1. Si(001)-2×1 surface without adsorbates, band of the antisymmetric C-H stretch of CH3 bonded to Si (2 modes per cell) at the reacting site after the step SiH3CH3(g) → SiH2CH3* + H* (at the two atoms of one dimer (bare Si and bare Ge)), 2.4 nm² supercell: r2SCAN+rVV10 (remark: the product may have lower forms) bond length averaged over the stretching bonds 1.094 Å, Cartesian force constant of the bonded pair projected onto the bond axis 30.2 eV/Å²